Compound  Space group  Method  Calculated band gap [eV]
cubic SrAcTl2  Fm-3m  r²SCAN  0.00
orthorhombic CdSiN2  Pna2_1  DD-RSH-CAM with spin-orbit coupling  3.26